First-principles data

- orthorhombic HfSi<sub>2</sub> (hafnium disilicide) in Cmcm, free-standing 0.47 nm thick (110) film, 8 atomic layers, both faces Si-terminated and cut 0.38 Å above the next Si layer, 300 K, current along [1-10]: RPBE on rescaled r2SCAN geometries (remark: not checked against measurements) ballistic conductance per width 1.76 G₀/nm, ballistic conductance per cross-sectional area 0.285 ×10¹⁵ S/m², ratio to the bulk's ballistic conductance per area 1.14, ratio to the bulk's conductivity (at the same constant relaxation time) 0.909
- tetragonal W<sub>2</sub>N (ditungsten nitride) in I4<sub>1</sub>/amd, free-standing 0.64 nm thick (100) film, 3 atomic layers, 300 K, current along [010]: RPBE on rescaled r2SCAN geometries (remark: not checked against measurements) ballistic conductance per width (Fermi level shifted by -0.2 eV) 4.93 G₀/nm, ballistic conductance per width (Fermi level shifted by -0.1 eV) 5.62 G₀/nm, ballistic conductance per width (Fermi level shifted by +0.1 eV) 5.13 G₀/nm, ballistic conductance per width (Fermi level shifted by +0.2 eV) 5.89 G₀/nm